At the DFT (r2SCAN) level, KGd2CuS4 (No. 63) (T/K = 600) shows a κL along a in a single 100 nm grain of 1.7 W/m-K, a lattice thermal conductivity along the b axis within a single 100 nm grain of 0.77 W/m-K and a lattice thermal conductivity κL of an individual 100 nm crystallite along the c axis of 0.92 W/m-K.
According to hybrid DFT (HSE06), the Ni 2p3/2 core level of NiPdSi2 (P21/m) has a binding energy with respect to EF of 851.40 eV.
According to r2SCAN+rVV10, Cs7Cd3Br13 (No. 140) has an average self-force constant of Cs of 24 N/m, an average self-force constant of Cd of 99 N/m and an average self-force constant of Br of 45 N/m.
At the r2SCAN+rVV10 level, GeSbTe3 (No. 148) (T/K = 600) shows a phonon frequency below which 50% of the heat is carried for a grain size of 100 nm of 29 1/cm and a phonon frequency below which 90% of the heat is carried for a grain size of 100 nm of 66 1/cm.
At the DFT (r2SCAN) level, AgCd2AlO4 (No. 121) (T/K = 300) shows a median heat-carrier MFP of 3.2 nm, a median heat-carrier speed of 1.7 km s⁻¹ and a median phonon scattering time for heat-carrying modes of 1.8 ps.
According to r2SCAN+SOC, AgAlTeSe (I212121) has an undoped electrical conductivity over relaxation time along the a axis at 900 K of 0.00055 ×10¹⁸ per Ω m s, a σbb/τ at zero doping and T = 900 K of 0.00054 ×10¹⁸ per Ω m s and an intrinsic c-axis conductivity per unit relaxation time (σc/τ) at T = 900 K of 0.00059 ×10¹⁸ per Ω m s.
At the r2SCAN+SOC level, CuMg14AlO16 (Pmmm) (remark: The undoped crystal's own electrons and holes change the coefficient by 10 μV/K or more up to 10¹⁸ per cm³ at 900 K, and the second set's often at heavier doping and lower temperature too. Those values hang on the gap, and on giving electrons and holes the same relaxation time. r2SCAN usually makes a gap too narrow. HSE06 gives these bands a gap of 2.64 eV) shows a thermoelectric power of the undoped crystal parallel to the a axis at 900 K of -377 uV/K, an undoped thermopower at 900 K with ∇T along b of -737 uV/K and a Seebeck coefficient along c at zero doping and T = 900 K of -740 uV/K.
At the r2SCAN and HSE06 level, Gadox (Gd2O2S) shows a total (electronic + ionic) dielectric constant of 13.9.